Simulation summary

formula; space group; system; functional; γ_surf [J/m²]
Ge2Te2S; Cmc21; (010) surface, ending in Te over Ge; r2SCAN+rVV10; 0.37